First-principles data

Crystal & Space group & Functional & Density of states within about 0.4 eV of the Fermi level [states/eV per atom] & Energy relative to the F-43m order [meV/atom] \\
\hline
GaFeMnW & P4_222 & PBEsol & 0.597 & 48.47 \\